[PET-OMAD-S (machine-learned potential)] tetragonal MgO3Zn2 in P-4m2, No. 115: cell volume per atom = 11.9 Å³/atom